Simulation summary

Compound; Symmetry; System; Theory; Calculated minimum direct band gap [eV]
MgSc₂GeN₄; I4̄2m; -; DFT-HSE06; 4.355
Al₃PAsSb; Cm; -; mBJ; 1.496
TlHSe; I4mm; -; rev-vdW-DF2; 1.562
SrSnS₂; Cm; same cell size and shape as SrSnSe₂; DFT-HSE06; 1.407